- ordered Cd₀.₂Hg₀.₈Se₀.₂Te₀.₈ [Imm2], (010) surface, thickness t = 6.8 Å: LDA (remark: doubtful: it includes the strain energy of another functional's geometry) E_surf 0.29 J/m2
- Ni₆GaAl₅ [Cmmm], (010) surface, thickness t = 6.1 Å: MACE-MPA-0 (machine-learned potential) E_surf 1.52 J/m2
- NaCl-type ThC, (001) surface, thickness t = 7.9 Å: rMS-RPBEl (remark: doubtful: it includes the strain energy of another functional's geometry) E_surf 0.89 J/m2
- Au₄InSnSb₂ [I4/mmm], (100) surface, thickness t = 8.5 Å: MS-B86bl (remark: doubtful: it includes the strain energy of another functional's geometry) E_surf 0.34 J/m2